Relaxed structures from a DFT study of TiB2 (P6/mmm); AlB2-type structure, in shear on (0001) along [1-100]

They can include metastable forms, forms that only their symmetry keeps from distorting, and reference structures, such as a clean host or a free molecule. Many lattices were held, and may come from another functional.

The crystal (TiB2), relaxed in r2SCAN with its shear strain held at 1.4% and its other strains free:
{"group": "C2/m", "cell": {"a": 5.239, "b": 3.024, "c": 3.224, "beta": 90.8}, "sites": [["B", "4i", 0.1667, 0.5, 0.5], ["Ti", "2a", 0, 0, 0]]}

The crystal (TiB2), relaxed in r2SCAN with its shear strain held at 3.5% and its other strains free:
{"group": "C2/m", "cell": {"a": 5.24, "b": 3.024, "c": 3.23, "beta": 92.0}, "sites": [["B", "4i", 0.1666, 0.5, 0.5], ["Ti", "2a", 0, 0, 0]]}

The crystal (TiB2), relaxed in r2SCAN with its shear strain held at 7% and its other strains free:
{"group": "C2/m", "cell": {"a": 5.243, "b": 3.023, "c": 3.251, "beta": 93.98}, "sites": [["B", "4i", 0.1666, 0.5, 0.4999], ["Ti", "2a", 0, 0, 0]]}

The crystal (TiB2), relaxed in r2SCAN with its shear strain held at 10.5% and its other strains free:
{"group": "C2/m", "cell": {"a": 5.248, "b": 3.02, "c": 3.283, "beta": 95.92}, "sites": [["B", "4i", 0.1664, 0.5, 0.4997], ["Ti", "2a", 0, 0, 0]]}

The crystal (TiB2), relaxed in r2SCAN with its shear strain held at 14% and its other strains free:
{"group": "C2/m", "cell": {"a": 5.256, "b": 3.016, "c": 3.329, "beta": 97.79}, "sites": [["B", "4i", 0.1662, 0.5, 0.4994], ["Ti", "2a", 0, 0, 0]]}

The crystal (TiB2), relaxed in r2SCAN with its shear strain held at 17.5% and its other strains free:
{"group": "C2/m", "cell": {"a": 5.264, "b": 3.012, "c": 3.386, "beta": 99.59}, "sites": [["B", "4i", 0.166, 0.5, 0.4988], ["Ti", "2a", 0, 0, 0]]}

The crystal (TiB2), relaxed in r2SCAN with its shear strain held at 21% and its other strains free:
{"group": "C2/m", "cell": {"a": 5.272, "b": 3.007, "c": 3.451, "beta": 101.31}, "sites": [["B", "4i", 0.1658, 0.5, 0.4982], ["Ti", "2a", 0, 0, 0]]}

The crystal (TiB2), relaxed in r2SCAN with its shear strain held at 24.5% and its other strains free:
{"group": "C2/m", "cell": {"a": 5.28, "b": 3.002, "c": 3.525, "beta": 102.94}, "sites": [["B", "4i", 0.1657, 0.5, 0.4974], ["Ti", "2a", 0, 0, 0]]}

The crystal (TiB2), relaxed in r2SCAN with its shear strain held at 28% and its other strains free:
{"group": "C2/m", "cell": {"a": 5.285, "b": 2.996, "c": 3.606, "beta": 104.49}, "sites": [["B", "4i", 0.1655, 0.5, 0.4959], ["Ti", "2a", 0, 0, 0]]}

The crystal (TiB2), relaxed in r2SCAN with its shear strain held at 35% and its other strains free:
{"group": "C2/m", "cell": {"a": 5.283, "b": 2.99, "c": 3.784, "beta": 107.35}, "sites": [["B", "4i", 0.1657, 0.5, 0.4905], ["Ti", "2a", 0, 0, 0]]}

The crystal (TiB2), relaxed in r2SCAN with its shear strain held at 31.5% and its other strains free:
{"group": "C2/m", "cell": {"a": 5.284, "b": 2.993, "c": 3.692, "beta": 105.96}, "sites": [["B", "4i", 0.1656, 0.5, 0.4934], ["Ti", "2a", 0, 0, 0]]}

The crystal (TiB2), relaxed in PBEsol with its shear strain held at 1.4% and its other strains free:
{"group": "C2/m", "cell": {"a": 5.227, "b": 3.017, "c": 3.187, "beta": 90.8}, "sites": [["B", "4i", 0.1667, 0.5, 0.5], ["Ti", "2a", 0, 0, 0]]}

The crystal (TiB2), relaxed in PBEsol with its shear strain held at 3.5% and its other strains free:
{"group": "C2/m", "cell": {"a": 5.227, "b": 3.017, "c": 3.192, "beta": 92.0}, "sites": [["B", "4i", 0.1666, 0.5, 0.5], ["Ti", "2a", 0, 0, 0]]}

The crystal (TiB2), relaxed in PBEsol with its shear strain held at 7% and its other strains free:
{"group": "C2/m", "cell": {"a": 5.23, "b": 3.015, "c": 3.213, "beta": 93.98}, "sites": [["B", "4i", 0.1665, 0.5, 0.4999], ["Ti", "2a", 0, 0, 0]]}

The crystal (TiB2), relaxed in PBEsol with its shear strain held at 10.5% and its other strains free:
{"group": "C2/m", "cell": {"a": 5.235, "b": 3.012, "c": 3.246, "beta": 95.91}, "sites": [["B", "4i", 0.1663, 0.5, 0.4997], ["Ti", "2a", 0, 0, 0]]}

The crystal (TiB2), relaxed in PBEsol with its shear strain held at 14% and its other strains free:
{"group": "C2/m", "cell": {"a": 5.241, "b": 3.008, "c": 3.292, "beta": 97.79}, "sites": [["B", "4i", 0.1661, 0.5, 0.4995], ["Ti", "2a", 0, 0, 0]]}

The crystal (TiB2), relaxed in PBEsol with its shear strain held at 17.5% and its other strains free:
{"group": "C2/m", "cell": {"a": 5.247, "b": 3.002, "c": 3.348, "beta": 99.58}, "sites": [["B", "4i", 0.1658, 0.5, 0.499], ["Ti", "2a", 0, 0, 0]]}

The crystal (TiB2), relaxed in PBEsol with its shear strain held at 21% and its other strains free:
{"group": "C2/m", "cell": {"a": 5.254, "b": 2.997, "c": 3.414, "beta": 101.3}, "sites": [["B", "4i", 0.1655, 0.5, 0.4984], ["Ti", "2a", 0, 0, 0]]}

The crystal (TiB2), relaxed in PBEsol with its shear strain held at 24.5% and its other strains free:
{"group": "C2/m", "cell": {"a": 5.26, "b": 2.99, "c": 3.49, "beta": 102.92}, "sites": [["B", "4i", 0.1653, 0.5, 0.4976], ["Ti", "2a", 0, 0, 0]]}

The crystal (TiB2), relaxed in PBEsol with its shear strain held at 31.5% and its other strains free:
{"group": "C2/m", "cell": {"a": 5.264, "b": 2.978, "c": 3.66, "beta": 105.91}, "sites": [["B", "4i", 0.165, 0.5, 0.4944], ["Ti", "2a", 0, 0, 0]]}

The crystal (TiB2), relaxed in PBEsol with its shear strain held at 35% and its other strains free:
{"group": "C2/m", "cell": {"a": 5.256, "b": 2.976, "c": 3.751, "beta": 107.29}, "sites": [["B", "4i", 0.1651, 0.5, 0.4911], ["Ti", "2a", 0, 0, 0]]}

The crystal (TiB2), relaxed in PBEsol with its shear strain held at 28% and its other strains free:
{"group": "C2/m", "cell": {"a": 5.262, "b": 2.984, "c": 3.571, "beta": 104.46}, "sites": [["B", "4i", 0.1651, 0.5, 0.4961], ["Ti", "2a", 0, 0, 0]]}

The crystal (TiB2), relaxed in RPBE with its shear strain held at 1.4% and its other strains free:
{"group": "C2/m", "cell": {"a": 5.28, "b": 3.048, "c": 3.248, "beta": 90.8}, "sites": [["B", "4i", 0.1667, 0.5, 0.5], ["Ti", "2a", 0, 0, 0]]}

The crystal (TiB2), relaxed in RPBE with its shear strain held at 3.5% and its other strains free:
{"group": "C2/m", "cell": {"a": 5.281, "b": 3.047, "c": 3.254, "beta": 92.0}, "sites": [["B", "4i", 0.1666, 0.5, 0.5], ["Ti", "2a", 0, 0, 0]]}

The crystal (TiB2), relaxed in RPBE with its shear strain held at 7% and its other strains free:
{"group": "C2/m", "cell": {"a": 5.284, "b": 3.046, "c": 3.276, "beta": 93.98}, "sites": [["B", "4i", 0.1665, 0.5, 0.4999], ["Ti", "2a", 0, 0, 0]]}

The crystal (TiB2), relaxed in RPBE with its shear strain held at 10.5% and its other strains free:
{"group": "C2/m", "cell": {"a": 5.289, "b": 3.043, "c": 3.308, "beta": 95.92}, "sites": [["B", "4i", 0.1664, 0.5, 0.4997], ["Ti", "2a", 0, 0, 0]]}

The crystal (TiB2), relaxed in RPBE with its shear strain held at 14% and its other strains free:
{"group": "C2/m", "cell": {"a": 5.296, "b": 3.039, "c": 3.355, "beta": 97.79}, "sites": [["B", "4i", 0.1662, 0.5, 0.4994], ["Ti", "2a", 0, 0, 0]]}

The crystal (TiB2), relaxed in RPBE with its shear strain held at 17.5% and its other strains free:
{"group": "C2/m", "cell": {"a": 5.304, "b": 3.034, "c": 3.413, "beta": 99.59}, "sites": [["B", "4i", 0.1659, 0.5, 0.4989], ["Ti", "2a", 0, 0, 0]]}

The crystal (TiB2), relaxed in RPBE with its shear strain held at 21% and its other strains free:
{"group": "C2/m", "cell": {"a": 5.312, "b": 3.029, "c": 3.48, "beta": 101.3}, "sites": [["B", "4i", 0.1657, 0.5, 0.4982], ["Ti", "2a", 0, 0, 0]]}

The crystal (TiB2), relaxed in RPBE with its shear strain held at 24.5% and its other strains free:
{"group": "C2/m", "cell": {"a": 5.319, "b": 3.023, "c": 3.556, "beta": 102.93}, "sites": [["B", "4i", 0.1655, 0.5, 0.4974], ["Ti", "2a", 0, 0, 0]]}

The crystal (TiB2), relaxed in RPBE with its shear strain held at 31.5% and its other strains free:
{"group": "C2/m", "cell": {"a": 5.326, "b": 3.012, "c": 3.727, "beta": 105.93}, "sites": [["B", "4i", 0.1653, 0.5, 0.494], ["Ti", "2a", 0, 0, 0]]}

The crystal (TiB2), relaxed in RPBE with its shear strain held at 35% and its other strains free:
{"group": "C2/m", "cell": {"a": 5.32, "b": 3.011, "c": 3.819, "beta": 107.31}, "sites": [["B", "4i", 0.1655, 0.5, 0.4907], ["Ti", "2a", 0, 0, 0]]}

The crystal (TiB2), relaxed in RPBE with its shear strain held at 28% and its other strains free:
{"group": "C2/m", "cell": {"a": 5.322, "b": 3.017, "c": 3.638, "beta": 104.47}, "sites": [["B", "4i", 0.1654, 0.5, 0.4958], ["Ti", "2a", 0, 0, 0]]}
